Calculated properties

Task: estimate the DFT-r2SCAN result for the Pt6AuZn5(100) surface in Immm, no. 71.
Answer: surface energy 1.70 J/m2

Task: estimate the r2SCAN+rVV10 result for InAl2P3 in Cc.
Answer: shear modulus 45 GPa and Young's modulus 114 GPa

Q: What does PBEsol with the coupling to phonons give for In3S4 in Fd-3m, no. 227?
A: The Sommerfeld coefficient γ is 12.28 mJ/(mol K²).

Task: estimate the DFT-r2SCAN result for CsCl-type ZrZn.
Answer: shear modulus 53 GPa and Young's modulus 137 GPa